Calculated properties

monoclinic hafnium oxide, molybdenum-for-hafnium substitution
functional: DD-RSH-CAM
remark: less sure for a partly filled d or f shell; a charge may not be stable
(-1/-4) defect level above the top of the valence band: 6.56 eV
(-1/-4) defect level below the bottom of the conduction band: 0.22 eV